DFT results

crystal	space group	method	result	measured
ScTaC2	I41/amd	GGA-PBE	density 8.90 g/cc; E_coh per atom 7.67 eV per atom; N(E_F) 0.14 per eV per atom	-
CuV4Te4	I4/m	GGA-PBEsol	density 7.15 g/cc; N(E_F) 0.66 per eV per atom	-
NaFe3(SO4)2(OH)6	R-3m	r²SCAN+rVV10	density 3.22 g/cc; decomposition energy ΔE_d (compound minus competing phases) -10 meV per atom; E_coh per atom 4.42 eV per atom	density 3.18 g/cm³ (natrojarosite)
GdB6	Pm-3m	r²SCAN	density 5.35 g/cc; decomposition energy ΔE_d (compound minus competing phases) -32 meV per atom; E_coh per atom 6.38 eV per atom; N(E_F) 0.15 per eV per atom	density 5.27 g/cm³ (X-ray density)
P2S8	C2/c	r²SCAN+D4	density 2.12 g/cc; decomposition energy ΔE_d (compound minus competing phases) 89 meV per atom	-
Li6AsF3	P4/nmm	r²SCAN	density 2.36 g/cc; decomposition energy ΔE_d (compound minus competing phases) 119 meV per atom; E_coh per atom 3.61 eV per atom	-
Na5LiO3	C2/m	GGA-PBE	density 2.31 g/cc; decomposition energy ΔE_d (compound minus competing phases) 47 meV per atom; E_coh per atom 3.08 eV per atom	-
V4C3	C2/c	r²SCAN	density 5.70 g/cc; decomposition energy ΔE_d (compound minus competing phases) 6 meV per atom; E_coh per atom 6.57 eV per atom; N(E_F) 0.55 per eV per atom	-